Calculated properties

* Co4Si5 [I4/mmm]: PBEsol+DMFT maximum PM-phase persistent d-shell moment 0.088 Bohr magnetons, largest instantaneous d-electron local moment 1.330 Bohr magnetons, ratio of the quasiparticle effective mass to the band mass 1.262
* C7H5Br2NO2 [P-1], -2% uniaxial strain along [001]: r2SCAN+D3(BJ) (remark: doubtful) me* 5.80 m0
* Al2GaP2As [I4mm]: OFR2 mean density of states in a window of roughly ±0.2 eV centred on EF 0.433 states/eV per atom
* Ba3Mg4La [P4/mmm]: DFT-PBEsol atomic volume 36.5 Å^3/atom
* Pd3Bi [I4/mmm]: DFT (r2SCAN) C13 126.2 GPa, C33 172.4 GPa, C44 35.30 GPa, VRH Poisson's ratio 0.406, polycrystalline longitudinal sound velocity 3.728 km s⁻¹, transverse sound velocity vt of the polycrystalline aggregate 1.481 km s⁻¹
* MnFe3 [R-3m], uniaxial strain ε = +2.4% along [0001]: PET-OMat-S (machine-learned potential) E_strain 4.872 meV per atom, uniaxial stress σ (positive in tension) 5.511 GPa
* HfNi6As [P4/mmm]: MACE-MPA-0 (machine-learned potential) formation energy from the elements -0.34 eV/atom
* Sc2RuNi [Fm-3m]: DFT-PBEsol atomic volume 15.5 Å^3/atom
* ScAlTa2O8 [P2]: hybrid DFT (HSE06) computed Eg^dir 5.450 eV, median optical excitation energy 10.02 eV
* Mg2ScBiO6 [R3]: DFT (LDA) computed Eg^dir 2.113 eV
* EuZnSbF [P4/nmm]: SevenNet-0 (machine-learned potential) (remark: without LO-TO splitting) highest optical phonon frequency at Γ 220 1/cm
* Li3ClI2 [Imm2]: SCAN+rVV10 (remark: doubtful) me* 0.52 m0